First-principles data

clean Ge(100)-p(2×2) with buckled dimers, surface Ge atom (bonded to 3 Ge, and to O of the adsorbate; 0.6 Å below the adsorbate-free surface's top heavy atom) beside intact adsorbed hexafluoroacetylacetone (enol), adsorbed at a surface density of 0.78 × 10¹⁴ per cm²
functional: r²SCAN ΔSCF on r²SCAN+rVV10 geometries
remark: its lab check passed, but had no case like this; a 3p hole stands in for the 3d one
Ge 3d5/2 core-level binding energy (CLBE, from the surface's pre-adsorption vacuum level, aligned to one measured peak): 34.48 eV
ΔBE(Ge 3d5/2) vs. the substrate peak: 0.68 eV
initial-state contribution to the Ge 3d5/2 core-level shift relative to the substrate peak: 0.46 eV
final-state term of ΔEB(Ge 3d5/2) relative to the substrate peak: 0.22 eV

wurtzite aluminium nitride (space group P63mc), Ca on the Al site neighboring Ga on the Al site, charge +1, spin 1, about C1 symmetry, nucleus: Al with 4 N at 1.85 to 1.91 Å, 3.93 Å from the atom with the most spin
functional: HSE
remark: the isotropic part lacks core polarization
smallest-magnitude principal value of the ²⁷Al hyperfine tensor: -13.2 MHz
principal ²⁷Al hyperfine coupling of second-largest magnitude: -14.3 MHz
principal ²⁷Al hyperfine coupling of largest magnitude: -14.6 MHz

surface reaction SiH4* → SiH3* + H* over IrSi(011), Si-terminated, axes b < a < c, with a preadsorbed Cl density of 8.9 per nm², surface cell area 1.57 nm²
functional: optB88-vdW//rev-vdW-DF2
remark: not checked against measurements
reaction energy for separately adsorbed reactants and products: -1.12 eV

added argon atom in amorphous TaN, in one cell, at the most stable site, with nearby atoms N 2.54, N 2.68, Ta 2.75, Ta 2.76, N 2.81, Ta 2.83, N 2.84, N 2.85, Ta 2.86, N 2.91, Ta 3.25, Ta 3.26, Ta 3.37, Ta 3.45, Ta 3.48 Å away, without zero-point energy
functional: RPBE on rescaled r²SCAN geometries
remark: not checked against measurements; a learned potential made the glass
solution energy at the most stable site per atom, from Ar gas: 3.82 eV

elementary step SiH2I2* → SiH2I* + I* on the I-precovered (5.2 per nm²) Si-terminated NbSi2(10-12) surface, surface cell area 1.53 nm²
functional: harmonic transition-state theory on RPBE//rev-vdW-DF2
remark: the surface itself rearranges; an adsorbed state may be short-lived; a lower path, on which other bonds change too, may exist
log10 of the backward rate constant in site⁻¹ s⁻¹ at 300 °C and unit coverages: -6.4

the reaction Ni(tmeda)(C2H5)Cl* → Ni(tmeda)Cl* + C2H5* on Ni(111), tmeda: tetramethylethylenediamine
functional: rev-vdW-DF2
remark: this method missed its lab check; the barrier may be too low, as DFT didn't follow the whole path
intrinsic activation energy of the surface step, from the adsorbed reactant: 0.17 eV

amorphous Ga-Zn-O with Ga:Zn = 1:2, O atom (bonded to 1 Ga and 2 Zn; 3.58 Å from the defect) at interstitial H (charge +1; as a hydroxyl; nearest metals Zn at 2.4 Å, Ga at 2.4 Å, Zn at 2.5 Å, Zn at 2.7 Å and Ga at 2.9 Å)
functional: r²SCAN
remark: not checked against measurements; a learned potential made the glass; without the cell's charged background, about 0.2 eV higher per unit of positive charge; with the core hole its sign may differ
initial-state oxygen 1s core-electron binding energy minus its mean value in the film without defects: -0.40 eV
O 1s binding energy shift in the initial-state approximation, relative to the same atom without the defect: 0.07 eV

cubic CoSi (cobalt monosilicide) (space group P213), freestanding 0.76 nm (111) film, non-symmetric slab of 12 atomic layers, top terminated by Co at 0.71 Å above the next Si plane, ordered H adsorbate layer at 3 atoms/nm² on that face
functional: RPBE on rescaled r²SCAN geometries
remark: functionals differ widely on its moments
Fermi-level DOS normalized per conductor atom: 0.614 states/(eV atom)

gaseous InH2(hmds), name: (bis(trimethylsilyl)amido)dihydridoindium
functional: binary-encounter-Bethe (BEB) theory on G0W0 levels//ωB97X-D3(BJ)
remark: not checked against measurements
10 eV total electron ionisation (EI) cross-section: 0.236 Å²
12 eV total electron ionisation (EI) cross-section: 1.41 Å²
15 eV total electron ionisation (EI) cross-section: 5.04 Å²
20 eV total electron ionisation (EI) cross-section: 13.1 Å²
30 eV total electron ionisation (EI) cross-section: 24.0 Å²
50 eV total electron ionisation (EI) cross-section: 32.3 Å²

initially uncovered monoclinic-phase WO3 (001) facet following adsorption of 1.8 HBr per square nanometre, 1.08 nm² surface cell
functional: HSE06//r²SCAN+rVV10
Ev of the slab's upper half relative to E_vac: -7.66 eV
LUMO energy of the top half of the slab with respect to the vacuum level: -6.19 eV

3C-carborundum (space group F-43m), C antisite on the Si site neighboring a H interstitial defect, 3C polytype, charge 0, spin 1/2, about C3v symmetry, nucleus: C with 4 Si at 1.88 to 1.89 Å, 4.37 Å from the atom with the most spin, mean of 3 alike
functional: DD-PBE0 on HSE06 geometries
isotropic HFCC for ¹³C: 24.0 MHz
dipolar ¹³C hyperfine coupling constant T (A∥ = a_iso + 2T): 1.13 MHz
site spin magnetisation (Voronoi-cell integration): 0.014 electrons

initially bare rutile GeO2(110), after replacing 2.8 O per nm² by 2 F each, reaction O(surface) + 2 HF(g) → 2 F(surface) + H2O(g), 1.07 nm² cell
functional: rev-vdW-DF2//r²SCAN+rVV10
remark: not checked against measurements; sensitive to the slab's thickness
ΔEr averaged over coverage from 0 to this value: -1.26 eV
mean reaction energy between 1.9 nm⁻² and this coverage: -1.11 eV

cubic RuSi (ruthenium monosilicide) (space group Pm-3m), Os impurity, chemical-potential range limited by precipitation of the pure elements or by vacancies forming spontaneously, without other compounds as competing phases
functional: RPBE on r²SCAN geometries
remark: the same calculation in r2SCAN missed its lab check; may not be converged with the cell's size; this route is in doubt
equilibrium activation energy for diffusion by the Si vacancy mechanism, relative to its most stable site (Ru-rich limit): 4.70 eV
equilibrium activation energy for diffusion by the Si vacancy mechanism, relative to its most stable site (Si-rich limit): 6.11 eV

(0001) surface of α-quartz SiO2 with 9.7 geminal silanols per nm², after 6.3 OH/nm² have been substituted by Cl, one impact of a neutral 50 eV Ar atom, incident along the surface normal, on a trajectory passing 1.52 Å from the Cl atom 0.7 Å above the top and 1.33 Å from the O atom 2.2 Å below the top, substrate at 0 K, at the moment of maximum force on the projectile
functional: RPBE on r²SCAN geometries
remark: not checked against measurements; one trajectory, not a mean
system potential energy measured from that of the unperturbed target and the free projectile: 13.71 eV

hydroxylated (0001) face of La2O3 in the hexagonal phase with an areal density of 10.0 OH per nm², band of the O-H stretch of weakly hydrogen-bonded OH bonded to three La (the lower in wavenumber of 2 such; one mode per cell) at the reacting site after the step O-H* + HfCl4 → O-HfCl3* + HCl, cell area 1.2 nm²
functional: rev-vdW-DF2
remark: not checked against measurements; one of several forms of this termination; the product may have lower forms
surface-normal component of the infrared intensity per cell: 27 km/mol

amorphous Ga-Zn oxide (Ga:Zn = 5:1), Ga atom (bonded to 4 O; 3.21 Å from the defect) at an O vacancy holding one H (charge -1; as H on metal; the missing O was bonded to 3 Ga; nearest metals Ga at 1.5 Å, Ga at 1.5 Å, Ga at 1.8 Å, Ga at 3.3 Å and Ga at 3.5 Å)
functional: r²SCAN
remark: such values missed their lab check; a learned potential made the glass; metals trap two of the electrons
⁷¹Ga C_Q: 13.1 MHz
quadrupole asymmetry parameter η: 0.44